Simulation summary

r2SCAN+rVV10 predicts that a surface Si atom (bonded to 4 Ni and Si, and to O of the adsorbate; 0.1 Å above the adsorbate-free surface's top heavy atom) beside intact adsorbed HCHO on bare NiSi(010), in the setting Pnma, whose b is the shortest axis (coverage 0.89 per nm²) (remark: the thin slab distorts; the surface is metastable, as it has a lower form) has a shortest bond length Si-Ni of 2.26 Å, a longest bond length Si-Ni of 2.44 Å, a bond length Si-Si of 2.58 Å and a bond length Si-O (to the adsorbate) of 1.66 Å.